Computed values

Crystal  System  Theory  Remark  ML thickness (top atom of uncoated substrate to top atom of film, leaving out H) [Å]
clean Ta(110) single-crystal surface  ordered monolayer of the amine C8H19N (R-NH2 → RNH2*, R = octyl), 5.21 molecules per nm², 2 per cell  rev-vdW-DF2  this kind of calculation missed its lab check  11.9